We ran transition-state theory on HSE06-D3(BJ)//r²SCAN+rVV10 on the reaction SiH2Cl2(g) → SiH2Cl* + Cl* (dissociative adsorption; SiH2Cl goes to the P atom and Cl to the Ge atom) at the two atoms of one dimer (bare Ge and bare P) on otherwise H-passivated Ge(001)-2×1 surface (2.56 nm² supercell) (remark: r2SCAN+rVV10 missed its lab check on barriers) and found that its base-10 logarithm of the per-site rate (s⁻¹, per free site) of barrier crossing from the gas at 1 Torr and 300 °C is 2.0, its base-10 logarithm of the per-site rate (s⁻¹, per free site) of barrier crossing from the gas at 1 Torr and 400 °C is 1.9, its base-10 logarithm of the per-site rate (s⁻¹, per free site) of barrier crossing from the gas at 1 Torr and 500 °C is 1.9, its common logarithm of the rate constant in s⁻¹ for the adsorbed reactant to cross the barrier at 300 °C is 8.5, its common logarithm of the rate constant in s⁻¹ for the adsorbed reactant to cross the barrier at 400 °C is 9.0 and its common logarithm of the rate constant in s⁻¹ for the adsorbed reactant to cross the barrier at 500 °C is 9.4.
We ran HISS on gallium substituting for silicon near the interface of amorphous SiO<sub>2</sub> on amorphous InGaZnO<sub>4</sub>, model 2 (within a-SiO<sub>2</sub>, 2.8 Å beyond interface 1, first shell of 4 O) (remark: one site in one model; a metastable level in HSE06; involves a charge at which the stack's own anions bond to each other; the same calculation in HSE06 missed its lab check) and found that its (+1/0) charge transition level above the VBM of amorphous InGaZnO<sub>4</sub> is 1.27 eV.
When an O atom (bonded to 2 In and 1 Ga; to 3 In and 1 Ga without the defect; 3.22 Å from the defect) at an O vacancy (charge +2; the missing O was bonded to 2 In and 1 Ga; nearest metals Ga at 2.3 Å, In at 2.5 Å, In at 2.6 Å, Zn at 2.9 Å and In at 3.1 Å) in non-crystalline In–Ga–Zn oxide with [In]:[Ga]:[Zn] = 3:2:1 is calculated with r2SCAN meta-GGA (remark: such values missed their lab check; a learned potential made the glass), the ¹⁷O quadrupolar coupling constant C_Q is 4.55 MHz and the electric-field-gradient (EFG) asymmetry η is 0.44.
When an F atom (in F3Si; bonded to Si; one of 3 alike) of reacted SiF4 (split into F3Si (on O) and F (on In)) on adsorbate-free In<sub>2</sub>O<sub>3</sub>(111) in the bixbyite structure (surface coverage 0.56 nm⁻²) is calculated with HSE06 ΔSCF on r²SCAN+rVV10 geometries (remark: its lab check passed, but had no case like this; other products may be lower), the F 1s BE (vs. E<sub>vac</sub> of the adsorbate-free surface, one-point calibration to experiment) is 692.18 eV.
We ran r²SCAN+rVV10 on a superlattice of alternating (100) layers of anatase TiO<sub>2</sub> and HfO<sub>2</sub> (2 and 1 cation planes in turn, stress-free, space group Imma) (remark: not checked against measurements; functionals give different space groups) and found that its CN_eff(Hf) is 5.9, its maximum atomic displacement of Hf relative to its ideal position is 0.07 Å and its maximum atomic displacement of O relative to its ideal position is 0.11 Å.
When a free-standing (001) film of 6 cation layers cut from polar orthorhombic (Pca21) ZrO2 (polar axis c, 1×2 cell, with 2 × (OH⁻ added on the positive face and H⁺ added on the negative face), doped with 1 Y for Zr and 1 interstitial H per 53 Å² cell, dopants in the outermost cation layer at the polarization's positive face) is calculated with PBEsol on r²SCAN+rVV10 geometries (remark: the same calculation in r2SCAN+rVV10 missed its lab check; includes a lasting rearrangement of the host), the segregation energy of Y dopants from mid-film sites (negative if energetically favourable) is -0.844 eV per Y.
When a free-standing 1.4 nm thick (11-20) film of Ni2Al3 in P-3m1 (7 atomic layers, 300 K, current along [0001]) is calculated with r2SCAN meta-GGA (remark: not checked against measurements), the ballistic conductance per unit width is 10.2 G₀/nm, the Sharvin conductance per unit area is 0.564 ×10¹⁵ S/m², the area-normalized ballistic conductance relative to bulk is 1.32 and the conductivity normalised by its bulk value at the same constant τ is 1.04.
We ran r2SCAN meta-GGA on the recoil ejection of I from the surface of hydrogen-terminated silicon (100)-(2×1) with singly capped dimer atoms and 5.1 × 10¹⁴ cm⁻² of iodine in place of hydrogen (outermost I coordinated to 1 Si of the surface, kicked straight out along the normal, lateral cell area 1.18 nm², 0 K) (remark: this method missed its lab check on differences between elements' cohesive energies) and found that its energy required to fully detach neutral I without re-optimisation of any atomic positions is 2.90 eV.
We ran ωB97M-V//ωB97X-D3(BJ) on the vapor-phase conversion of NiCl<sub>2</sub> into Ni(NH<sub>2</sub>)<sub>2</sub>Cl<sub>2</sub> via N<sub>2</sub>H<sub>4</sub> oxidative addition (remark: this method missed its lab check on activation energies; spin-contaminated) and found that its TS enthalpy at 298 K vs. separated reactants (triplet path, step 2 of 2) is 92.1 kJ mol⁻¹.
We ran RPBE//r²SCAN+rVV10 on the etch step CF3I(g) → CF2 (on 1 Al) + F (on 1 Al) + I (on 1 Al), where the CF2 is held only through its F, with no bond from its C to the surface (CF3I breaking its C-I bond) on bare AlN(10-10) (0.93 nm² cell) (remark: not checked against measurements) and found that its E<sub>a</sub> (from the adsorbed state) is 1.20 eV and its relative TS energy (separated reactants = 0) is 0.71 eV.
When the elementary step AlClI<sub>2</sub>* → AlI<sub>2</sub>* + Cl* on the Al/Cu-terminated η2-CuAl(001) surface, with cell axes ordered b < c < a is calculated with harmonic transition-state theory on r²SCAN+rVV10//rev-vdW-DF2 (remark: the same calculation in rev-vdW-DF2 missed its lab check on barriers), the log10 of the forward rate constant in s⁻¹ at 200 °C is 7.8, the log10 of the forward rate constant in s⁻¹ at 300 °C is 8.7, the log10 of the forward rate constant in s⁻¹ at 400 °C is 9.3, the lg(k<sub>rev</sub>/s⁻¹) at 300 °C, site-normalised, unit coverages is 9.3 and the reactive sticking coefficient at 300 °C (log10) is 0.0.
When the Mn-O pair (Mn on Cu's site and interstitial O) in Cu in Fm-3m (108-site supercell, 1.85 Å apart, sharing 3 host neighbours, O beside 3 Cu) is calculated with r2SCAN meta-GGA, the atomic magnetic moment of manganese is 3.78 μB and the atomic magnetic moment of oxygen is 0.03 μB.
When a Ni atom occupying a Ga lattice site (Ni<sub>Ga</sub>) in zincblende GaSb (overall spin moment 2 μB when the defect charge is -1, 1 μB when it is -2) is calculated with DD-r²SCAN, the configuration-coordinate difference ΔQ between the q = -1 and q = -2 equilibrium geometries is 2.87 amu^½ Å and the largest single-atom relaxation between charge states -1 and -2 is 0.12 Å.
We ran HSE06 hybrid DFT on the N-C pair (N<sub>O</sub>–C<sub>N</sub>) in Si<sub>2</sub>N<sub>2</sub>O in Cmc2<sub>1</sub> (charge -1, spin 1/2, about C1 symmetry, nucleus: N with 2 Si at 1.62 Å, part of the defect, 2.76 Å from the atom with the most spin) and found that its a<sub>iso</sub>(¹⁴N) is 28.5 MHz, its dipolar hyperfine coupling T of ¹⁴N (A∥ = A<sub>iso</sub> + 2T) is 4.31 MHz, its ¹⁴N nuclear quadrupole coupling constant is 0.87 MHz, its EFG asymmetry (V<sub>xx</sub> − V<sub>yy</sub>)/V<sub>zz</sub> is 0.85, its spin-up minus spin-down electron count in the atom's Voronoi cell is 0.089 electrons and its s-orbital spin population in the atom's PAW sphere is 0.011 electrons.
We ran r²SCAN with HSE06 band edges on Pt on B's site in zinc-blende BP in F-43m (remark: spin-orbit coupling matters here, and is left out; less sure for a partly filled d or f shell) and found that its E(+/0) - E<sub>VBM</sub> is 0.88 eV, its E<sub>CBM</sub> - E(+/0) is 1.08 eV, its E(0/-) - E<sub>VBM</sub> is 1.69 eV and its E<sub>CBM</sub> - E(0/-) is 0.27 eV.
When Si-Si bond cleavage in Si(SiH<sub>3</sub>)(OH)<sub>2</sub>-SiH<sub>3</sub> (a cluster model of silicon) by HF in aqueous solution (1 explicit waters beyond the reactants, c(etchant) = 1 mol/L, associative) is calculated with ωB97M-V/SMD//B3LYP-D4 (remark: this method missed its lab check), the electronic energy ΔE of the prereaction complex referenced to the free reactants is -26.5 kJ mol⁻¹, the E<sub>elec</sub> rel. to isolated reactants (TS1, Si-F formation, 2 × H transfer) is 21.8 kJ mol⁻¹, the E<sub>el</sub>(adduct intermediate) − E<sub>el</sub>(separated reactants) is 3.3 kJ mol⁻¹, the relative electronic energy of TS2 (Si-Si breaking and H transfer) vs. separated reactants is 47.5 kJ mol⁻¹ and the electronic energy of the post-reaction complex with respect to the separated reactants is -157.6 kJ mol⁻¹.
When 2H-phase MoTe<sub>2</sub> (P63/mmc) with 2.08% Sb-for-Te substitution (dopant concentration 5.4×10²⁰ cm⁻³) (periodically doped bulk layered solid, neutral dopants, cell held at the pristine r2SCAN+rVV10 size and shape, no spin-orbit interaction) is calculated with TASK on r²SCAN+rVV10 geometries (remark: the same calculation in HSE06 missed its lab check; the sampled k-points may miss some valleys), the increase in the optical gap ΔE<sub>g</sub>,opt (undoped host, equal hole density in jellium) is 0.103 eV, the optical effective mass m*<sub>opt</sub> of the dopant-free host with as many holes and a uniform neutralizing background is 1.13 m_e and the unscreened plasma frequency ħω_p (undoped host, same hole density, compensating jellium) is 0.812 eV.
We ran r²SCAN ΔSCF on r²SCAN+rVV10 geometries on a C atom (bonded to H and 2 C, and to Al of the surface) of intact adsorbed CoCp(CO)2 on clean Al(111) surface (surface coverage 0.91 nm⁻²) (remark: its lab check passed, but had no case like this; partly dissociated, with a bond stretched by over 18%) and found that its C 1s binding energy (referenced to the Fermi level, calibrated to one measured line) is 283.66 eV.
We ran RPBE on C substituting for Si at the coincidence interface of tetragonal MoSi<sub>2</sub>(110) with Ti(0001) (areal solute density 1/0.71 nm⁻², commensurate 4:9 surface cells, θ = 0.1°, ε(Ti) = 2.8%, 2.5%) (remark: the same calculation in r2SCAN missed its lab check; an idealized interface, with no sites tried inside the Ti; a lower structure may exist; a lower, rearranged form isn't counted; the conductor would break within itself first) and found that its Rice-Wang ΔW<sub>sep</sub> per solute, solute retained on the cleaved Ti surface (< 0 embrittling) is -1.02 eV.
When an N atom (in H3NSi3; bonded to 3 Si, and to Pt of the surface) of reacted trisilylamine (split into H3NSi3 (on Pt) and 6 × H (on Pt)) on clean Pt(111) surface (surface coverage 0.94 nm⁻²) is calculated with r²SCAN+rVV10 (remark: other products may be lower), the d(N–Si) is 1.80 Å, the adsorbate–substrate bond distance d(N–Pt) is 2.37 Å and the vertical distance above the highest heavy atom of the adsorbate-free surface is 2.2 Å.
We ran HSE06 ΔSCF on an As atom (bonded to 1 Si at 2.42 Å, 1 Ga at 2.48 Å and 1 In at 2.67 Å; bonded to the added Si; 0.5 Å into the In0.5Ga0.5As from the interface) at a Ga dangling bond (backed by three As) with Si in place of the Ga (charge +1; spin moment 1 μB; 1.0 Å into the In0.5Ga0.5As from the interface) in a stack of Al<sub>2</sub>O<sub>3</sub> on (110) In<sub>0.5</sub>Ga<sub>0.5</sub>As (remark: atoms' shifts narrowly missed their lab check; one small model of the interface; the alloy is an ordered stand-in; the mean of any spin-split line) and found that its defect-induced shift in the As 3d binding energy of the same atom is 0.63 eV.
When the Te-O pair (Te<sub>P</sub>–O<sub>P</sub>) in cubic GaP (charge +1, spin 1/2, about C1 symmetry, nucleus: Ga with 1 O at 1.95 Å, 2 P at 2.34 to 2.37 Å and 1 Te at 2.67 Å, 3.76 Å from the atom with the most spin) is calculated with PBEsol on HSE06 geometries (remark: this charge is never the stable one), the spin-up minus spin-down electron count in the atom's Voronoi cell is 0.043 electrons.
We ran r²SCAN+rVV10 on the reaction Si-O + CH3OH → Si-OCH3 + H-O of one molecule with one Si-O bond in porous organosilicate glass (SiCOH) with two methyl groups to three Si (modelled as Si27C18O45H54) (at one 1.61 Å bond picked for a low transition state, with the attacked Si bonded to 4 O, and the leaving O to 2 Si at an angle of 148° to the bond, in the product) (remark: the glass is a bond-switching model) and found that its d(Si–O) between the attacked and leaving atoms is 3.00 Å, its internuclear distance r between the attacked silicon and the oxygen of the attacking molecule is 1.65 Å, its r(O_mol···H_transferred) is 1.77 Å and its leaving O–transferred H separation is 0.98 Å.
When a Zr atom (bonded to 4 Cl, and to 2 As and Ga of the surface) of intact adsorbed ZrCl4 on bare GaAs(110) (coverage 0.74 per nm²) is calculated with r²SCAN on r²SCAN+rVV10 geometries (remark: less sure, as electrons probably drifted into a level that the hole pulls down), the Bader charge of Zr with the core hole (hole charge included) is 2.09 e and the Bader electrons gained by the adsorbate upon core-hole creation (overestimates the charge transfer) is 0.62.
We ran ωB97X-D3(BJ) on the transition state of the gas-phase oxidative addition Ir(Me-amd)(CO) + H2O → IrH(Me-amd)(OH)(CO) (singlet path; Me-amd: N,N'-dimethylacetamidinate) and found that its magnitude of ν<sub>imag</sub> is 1146 cm⁻¹ and its net Hirshfeld charge on the first reactant moiety is 0.07 e.
When AlH(CH<sub>3</sub>)<sub>2</sub> adsorbed on the mixed aluminum/iridium-terminated (110) face of IrAl already covered with 2.9 CH<sub>2</sub>CHCH<sub>2</sub> species per square nanometer (supercell area of 1.02 nm²) is calculated with RPBE//rev-vdW-DF2 (remark: the same calculation in rev-vdW-DF2 missed its lab check on clean surfaces), the energy of adsorption (negative = exothermic) is -1.69 eV.
When a Zn atom (with a share of the trapped electrons; neighbours O at 1.94, 2.08 and 2.32 Å; H at 1.75 Å; nearest metal Ga at 2.53 Å; 1.33 Å from the defect) at an O vacancy holding one H (charge -1; as H on metal; the missing O was bonded to 1 In, 1 Ga and 2 Zn; nearest metals Zn at 1.3 Å, Ga at 1.9 Å, Zn at 1.9 Å, In at 2.6 Å and Ga at 3.2 Å) in non-crystalline InGaZnO<sub>4</sub> formed by cooling at 3 kelvin per picosecond is calculated with r2SCAN meta-GGA (remark: such values missed their lab check; a learned potential made the glass; it may ionize in a larger cell; metals trap two of the electrons, and in HSE06 such forms are almost never as stable as charge +1), the ⁶⁷Zn NMR quadrupolar coupling parameter C_Q is -23.0 MHz and the electric-field-gradient (EFG) asymmetry η is 0.32.
When SiH(SiH<sub>3</sub>)F-H + F⁻ (aqueous Si-H cleavage, Si cluster model) (3 additional explicit water molecules, 1 M etchant, associative mechanism) is calculated with DLPNO-CCSD(T)/CBS//B3LYP-D4 plus ωB97M-V/SMD solvation (remark: this method missed its lab check), the Gibbs energy change ΔG for forming the prereaction complex from the separated reactants at 25 °C is 29.3 kJ mol⁻¹, the Gibbs free energy of the intermediate (adduct) relative to the separated reactants at 25 °C is 7.5 kJ mol⁻¹, the ΔG<sub>TS2</sub> (Si-H breaking + H transfer, T = 25 °C, relative to the free reactants) is 98.9 kJ mol⁻¹ and the ΔG of the product complex vs. separated reactants (25 °C) is -73.6 kJ mol⁻¹.
When a vanadium atom occupying a Ta lattice site in ferroelectric TaLiO<sub>3</sub> is calculated with HSE06 hybrid DFT (remark: a less sure level; less sure for a partly filled d or f shell; the carriers may be the host's own; a charge may not be stable; the host's gap is unsure; this method missed its lab check), the E(2+/0) - E<sub>VBM</sub> is 1.32 eV and the E<sub>CBM</sub> - E(2+/0) is 4.10 eV.
When two-step molybdenum thermal ALD on a Mo(111) substrate with a MoO<sub>2</sub>(acac)2–Si<sub>2</sub>H<sub>6</sub> pulse sequence (doses: 10 Pa for 2 s then 100 Pa for 10 s, with 5 s purges, acac: acetylacetonate) is calculated with a mean-field microkinetic model on rev-vdW-DF2 (worse than guessing on published processes) (remark: this model missed its lab check; the precursor already loosens a ligand as it lands; the model has no sink for the precursor's carbon, so any that stays limits growth; no growth of Mo, with solid SiO2 favoured; that may be false, as this functional puts deposition too far uphill), the net Mo deposition per ALD cycle at 200 °C is 0.00 atoms/nm².
When Be on Ga's site next to C on O's site in beta-Ga2O3 in C2/m (charge 0, spin 1/2, on the Ga site with 4 O at a mean 1.84 Å and the O site with 3 Ga at a mean 1.87 Å, about C1 symmetry, nucleus: C with 1 O at 1.47 Å and 2 Ga at 1.96 to 1.99 Å, part of the defect and with the most spin) is calculated with r²SCAN on HSE06 geometries (remark: this charge is never the stable one; in a test radical the isotropic part was over 25% off the all-electron value), the isotropic ¹³C hyperfine coupling constant is 185 MHz and the ¹³C anisotropic hyperfine parameter b (A∥ = a + 2b) is 72.9 MHz.
We ran PBEsol on HSE06 geometries on the Sc-Sc pair (Sc<sub>Zr</sub>–Sc<sub>Zr</sub>) in baddeleyite (ZrO<sub>2</sub>) (charge -1, spin 1/2, about C1 symmetry, nucleus: O with 2 Zr at 2.02 to 2.05 Å and 1 Sc at 2.15 Å, 2.76 Å from the atom with the most spin) (remark: this charge is never the stable one) and found that its a<sub>iso</sub>(¹⁷O) is -2.64 MHz, its anisotropic part b of the ¹⁷O hyperfine interaction (A∥ = a<sub>iso</sub> + 2b) is -7.90 MHz, its ¹⁷O C<sub>Q</sub> is 0.96 MHz and its spin-up minus spin-down electron count in the atom's Voronoi cell is 0.050 electrons.